r2SCAN+rVV10 predicts that GaN(10-10), with one F on each top Ga and one H on each top N, after adsorbing 6.1 HF per nm² (0.99 nm² cell) (remark: a rebuilt layer, which a real surface needn't reach) has a mean net atomic charge (Bader) before modification, surface N that gains 1 added H neighbours of -1.61 e, an average Bader charge on surface N atoms with 1 added H, after surface modification of -1.45 e, a mean interatomic distance, prior to modification, along the N–Ga back bonds that stay intact, for surface N binding 1 added H of 1.936 Å and a mean N–Ga back-bond length after modification, intact back bonds of surface N bonded to 1 added H of 1.952 Å.